Calculated properties

With r2SCAN, we obtain for a Si dopant on a Dy site in cubic Dy2O3 (24d Wyckoff site with 6 oxygen neighbors, average site–O distance 2.28 Å) a N$_{unpaired}$ (excluding 4f, q = +1) of 0.0 and a N$_{unpaired}$ (excluding 4f, q = 0) of 1.